Computed values

Calculations on a neutral Au vacancy (site 3 of 3) in Au5CoSn6 (space group P-3m1) (36-atom cell, from the pure elements) with PET-OMat-S (machine-learned potential) yield an energy of formation of 1.10 eV.

Calculations on a neutral aluminum-on-titanium antisite defect in TiTaAl6 (space group Cmmm, no. 65) (32-atom cell, from the pure elements) with LDA (remark: doubtful: it includes the strain energy of another functional's geometry) yield an energy of formation of 2.53 eV.

Calculations on a neutral silicon-site vacancy (site 7 of 7) in Si7Ge (space group Cm, no. 8) (32-atom cell, Ge-rich) with PET-OMat-S (machine-learned potential) (remark: doubtful: the cell, or its vacuum, may be too small for this result) yield an energy of formation of 2.88 eV.

With PBE, we obtain for a neutral tellurium-on-sulfur antisite defect (site 3 of 6) in TaW3S6Te2 (space group P3m1, no. 156) (36-atom cell, from the pure elements) (remark: doubtful: it includes the strain energy of another functional's geometry) an energy of formation of 1.91 eV.